First-principles data

crystal; space group; case; method; remark; result
lithium fluoride (LiF); Fm-3m, #225; shear plane (111), shear direction [11-2], remaining stresses zero; r2SCAN; past the first instability in r2SCAN; "deformation energy (42% strain in shear) 176.8 meV per atom; deformation energy (45.5% strain in shear) 198.1 meV per atom; deformation energy (49% strain in shear) 219.1 meV per atom"
ZrC; Fm-3m; in tension along [110], other stresses relaxed; r2SCAN; -; "deformation energy ΔE at 1% strain in tension 1.6 meV per atom; deformation energy ΔE at 2.5% strain in tension 10.0 meV per atom; deformation energy ΔE at 5% strain in tension 38.4 meV per atom; deformation energy ΔE at 7.5% strain in tension 82.7 meV per atom; deformation energy ΔE at 10% strain in tension 140.6 meV per atom; deformation energy ΔE at 12.5% strain in tension 210.0 meV per atom"
aluminum nitride (AlN); P63mc, #186; ordered alloy with boron at a site fraction x = 1/4 on the aluminum sublattice, wurtzite, neutral Al3BN4 cell (Cm), whole (0001) planes of B, shear on the (10-10) plane in the [-12-10] direction, other stresses relaxed; r2SCAN; "the cell distorts with no load, and only one orientation of that was followed; B has broken a bond, so the cell is no longer wurtzite"; "deformation energy (21% strain in shear) 101.4 meV per atom; deformation energy (22.8% strain in shear) 114.4 meV per atom; deformation energy (24.5% strain in shear) 127.0 meV per atom"
tungsten (W); Im-3m, #229; ordered alloy with indium at a site fraction x = 1/16 on the tungsten sublattice, neutral W15In supercell, space group Pm-3m, uniaxial tension along [100], transverse stresses relaxed; r2SCAN; -; "deformation energy ΔE at 1% strain in tension 1.8 meV per atom; deformation energy ΔE at 2.5% strain in tension 11.1 meV per atom; deformation energy ΔE at 5% strain in tension 41.2 meV per atom; deformation energy ΔE at 7.5% strain in tension 85.3 meV per atom; deformation energy ΔE at 10% strain in tension 137.2 meV per atom; deformation energy ΔE at 12.5% strain in tension 192.3 meV per atom"
molybdenum (Mo); Im-3m, #229; ordered alloy with nickel at a site fraction x = 1/16 on the molybdenum sublattice, neutral Mo15Ni supercell, space group Pm-3m, uniaxial tension along [100], transverse stresses relaxed; r2SCAN; -; "deformation energy ΔE at 12.5% strain in tension 187.4 meV per atom; deformation energy ΔE at 13.8% strain in tension 215.3 meV per atom; deformation energy ΔE at 15% strain in tension 241.7 meV per atom"
KTO (KTaO3); Pm-3m, #221; cubic perovskite phase, pure shear stress on the (001) plane in the [110] direction; r2SCAN; -; "deformation energy (1.4% strain in shear) 0.8 meV per atom; deformation energy (3.5% strain in shear) 5.2 meV per atom"
titanium diboride (TiB2); P6/mmm, #191; AlB2-type, uniaxial tension along [10-10], other stress components relaxed; r2SCAN; -; "deformation energy ΔE at 15% strain in tension 273.9 meV per atom; deformation energy ΔE at 16.2% strain in tension 308.3 meV per atom; deformation energy ΔE at 17.5% strain in tension 342.0 meV per atom"
cadmium telluride (CdTe); F-43m, #216; shear plane (110), shear direction [1-10], remaining stresses zero; r2SCAN; past the first instability in r2SCAN; "deformation energy (49% strain in shear) 185.4 meV per atom; deformation energy (52.5% strain in shear) 214.1 meV per atom; deformation energy (56% strain in shear) 245.0 meV per atom; deformation energy (59.5% strain in shear) 277.9 meV per atom; deformation energy (61.3% strain in shear) 294.8 meV per atom; deformation energy (63% strain in shear) 311.4 meV per atom"
tantalum trialuminide (TaAl3); I4/mmm, #139; D0₂₂ structure, uniform hydrostatic tensile loading; r2SCAN; -; "energy change ΔE from the unstrained state at 12% average linear strain 637.4 meV per atom; energy change ΔE from the unstrained state at 14% average linear strain 818.3 meV per atom; energy change ΔE from the unstrained state at 16% average linear strain 1008.0 meV per atom; energy change ΔE from the unstrained state at 18% average linear strain 1203.5 meV per atom; energy change ΔE from the unstrained state at 20% average linear strain 1401.3 meV per atom"
CaO; Fm-3m; in shear on (111) along [11-2], other stresses relaxed; r2SCAN; past the first instability in r2SCAN; "deformation energy (42% strain in shear) 512.7 meV per atom; deformation energy (45.5% strain in shear) 577.4 meV per atom; deformation energy (49% strain in shear) 641.7 meV per atom; deformation energy (52.5% strain in shear) 704.8 meV per atom"
iron monoaluminide (FeAl); Pm-3m, #221; under uniaxial tension along [100], all other stress components relaxed; r2SCAN; "a lower, probably false magnetic state was set aside; run without spin, though a magnetic state lies lower at the highest stress; past the first instability in r2SCAN"; "deformation energy ΔE at 7.5% strain in tension 34.3 meV per atom; deformation energy ΔE at 10% strain in tension 58.2 meV per atom; deformation energy ΔE at 12.5% strain in tension 86.7 meV per atom; deformation energy ΔE at 15% strain in tension 119.2 meV per atom; deformation energy ΔE at 17.5% strain in tension 155.4 meV per atom; deformation energy ΔE at 20% strain in tension 192.7 meV per atom"